Q: What does HSE06@PBE give for an atomically thin sheet of ordered Hf0.8Zr0.2Se2 (#12) (2-layer)?
A: The calculated band gap is 1.33 eV.

Task: estimate the revPBE result for neutral Ta on the Nb site (Ta(Nb)) in Ru9Nb2Ta (#123) (relative to the pure elements, supercell of 24 atoms) (remark: doubtful: it includes the strain energy of another functional's geometry).
Answer: formation energy -0.21 eV